First-principles data

VCaRbCl6 (P312), neutral Cl_i, 27-atom cell by r2SCAN → net spin magnetization integrated over the cell 5 μ_B, maximum local spin moment 1.644 μ_B
ordered MgS0.2Se0.8 (Immm), Sb_S, 1 in 7 by HLE16 → net spin magnetization integrated over the cell 0.997 μ_B, maximum local spin moment 0.323 μ_B
NiCsC2N2Br (I4/mmm), neutral C_N, 28-atom cell by r2SCAN → net spin magnetization integrated over the cell 3 μ_B, maximum local spin moment 1.612 μ_B
2H-carborundum, W_Si, 1 in 36 by r²SCAN+D3(BJ)-ATM → net spin magnetization integrated over the cell 2 μ_B, maximum local spin moment 0.892 μ_B
SbGaS2Te (Cc), I_Te, 1 in 6 by PBEsol → net spin magnetization integrated over the cell 1 μ_B, maximum local spin moment 0.227 μ_B
MnCrIn2O6 (P1), neutral V_O (site 2 of 6), 30-atom cell by r²SCAN+rVV10 → net spin magnetization integrated over the cell 21 μ_B, maximum local spin moment 3.852 μ_B
Al2Ga3In3P8 (Pm), neutral V_P (site 5 of 8), 32-atom cell by optB86b-vdW (remark: doubtful: the moment doesn't fit the electron count, so bands are partly filled on this k-mesh) → net spin magnetization integrated over the cell 0.668 μ_B, maximum local spin moment 0.045 μ_B
silver(I) chloride (R3m), Se_Cl (site 2 of 4), 1 in 16 by AM05 (remark: doubtful: the moment doesn't fit the electron count, so bands are partly filled on this k-mesh) → net spin magnetization integrated over the cell 0.700 μ_B, maximum local spin moment 0.178 μ_B